| compound | case | theory | remark | result |
|---|---|---|---|---|
| unfunctionalized GaN(101̄0) | ordered monolayer of the carboxylic acid C13H23F3O2 (R-COOH → RCOO* + H*, R = 12,12,12-trifluorododecyl, H* on a surface anion), surface density 2.43 molecules per nm², 2 in each cell | BEEF-vdW on rev-vdW-DF2 geometries | not checked against measurements | monolayer formation energy per molecule from the uncoated substrate and the vapor (negative values favorable) -3.94 eV |
| (111) face of bare silver | ordered monolayer of the alkyne C20H38 (R-C≡CH → RCC* + ½ H2, R = octadecyl), surface density 3.97 molecules per nm², 2 in each cell | BEEF-vdW on rev-vdW-DF2 geometries | not checked against measurements | monolayer formation energy per molecule from the uncoated substrate and the vapor (negative values favorable) -0.75 eV; bare-substrate work function 4.67 eV |
| bare (11̄02) surface of α-Al₂O₃ | ordered monolayer of the thiol C12H26S (R-SH → RS* + H*, R = dodecyl, H* on a surface anion), surface density 4.11 molecules per nm², 1 in each cell | BEEF-vdW on rev-vdW-DF2 geometries | not checked against measurements | monolayer formation energy per molecule from the uncoated substrate and the vapor (negative values favorable) -1.76 eV |
| (110) face of bare tantalum | ordered monolayer of the amine C4H11N (R-NH2 → RNH2*, R = butyl), surface density 3.72 molecules per nm², 2 in each cell | BEEF-vdW on rev-vdW-DF2 geometries | not checked against measurements | monolayer formation energy per molecule from the uncoated substrate and the vapor (negative values favorable) -0.94 eV; bare-substrate work function 5.01 eV |
| (111) face of bare platinum | ordered monolayer of the carboxylic acid C12H24O3 (R-COOH → RCOO* + ½ H2, R = 11-hydroxyundecyl), surface density 3.75 molecules per nm², 1 in each cell | rev-vdW-DF2 | not checked against measurements | monolayer formation energy per molecule from the uncoated substrate and the vapor (negative values favorable) -1.15 eV; area-normalised energy of reaction between the uncoated substrate and the vapour (negative when exothermic) -4.3 eV/nm²; bare-substrate work function 5.99 eV |
| unfunctionalized RuAl(110) | ordered monolayer of the amine C12H27N (R-NH2 → RNH2*, R = dodecyl), surface density 5.32 molecules per nm², 2 in each cell | rev-vdW-DF2 | not checked against measurements; r2SCAN+rVV10's magnetism here may be an artefact | monolayer formation energy per molecule from the uncoated substrate and the vapor (negative values favorable) -1.84 eV; area-normalised energy of reaction between the uncoated substrate and the vapour (negative when exothermic) -9.8 eV/nm²; bare-substrate work function 4.94 eV |
| bare hexagonal La2O3(0001) | ordered monolayer of the sulfonic acid C8H18O3S (R-SO3H → RSO3* + H*, R = octyl, H* on a surface anion), 2.99 molecules per nm², 2 per cell | r2SCAN+rVV10 on rev-vdW-DF2 geometries | not checked against measurements; includes a rearrangement of the surface | monolayer formation energy per molecule from the uncoated substrate and the vapor (negative values favorable) -3.44 eV |
| bare tetragonal SrTiO3(001), SrO-ended | ordered monolayer of the amine C8H19N (R-NH2 → RNH2*, R = octyl), surface density 4.95 molecules per nm², 3 in each cell | optB88-vdW on rev-vdW-DF2 geometries | not checked against measurements | monolayer formation energy per molecule from the uncoated substrate and the vapor (negative values favorable) -1.66 eV |
| unfunctionalized ZrN(100) | ordered monolayer of the phosphonic acid C8H19O3P (R-PO(OH)2 → RPO3H* + ½ H2, R = octyl), surface density 3.18 molecules per nm², 1 in each cell | BEEF-vdW on rev-vdW-DF2 geometries | not checked against measurements | monolayer formation energy per molecule from the uncoated substrate and the vapor (negative values favorable) -4.07 eV; bare-substrate work function 2.71 eV |
| (111) face of bare iridium | ordered monolayer of the phosphonic acid C12H24F3O3P (R-PO(OH)2 → RPO3H* + ½ H2, R = 12,12,12-trifluorododecyl), surface density 3.93 molecules per nm², 1 in each cell | BEEF-vdW on rev-vdW-DF2 geometries | not checked against measurements; a thicker slab probably binds a little more strongly | monolayer formation energy per molecule from the uncoated substrate and the vapor (negative values favorable) -1.63 eV |
| (111) face of bare rhodium | ordered monolayer of the phosphonic acid C6H2F5O3P (R-PO(OH)2 → RPO3H* + ½ H2, R = pentafluorophenyl), surface density 4.02 molecules per nm², 2 in each cell | BEEF-vdW on rev-vdW-DF2 geometries | not checked against measurements | monolayer formation energy per molecule from the uncoated substrate and the vapor (negative values favorable) -1.42 eV; bare-substrate work function 5.36 eV |
| clean rutile TiO₂(110) slab | ordered monolayer of the alcohol C12H26O (R-OH → RO* + H*, R = dodecyl, H* on a surface anion), surface density 2.61 molecules per nm², 1 in each cell | BEEF-vdW on rev-vdW-DF2 geometries | not checked against measurements; sensitive to the slab's thickness | monolayer formation energy per molecule from the uncoated substrate and the vapor (negative values favorable) -1.53 eV |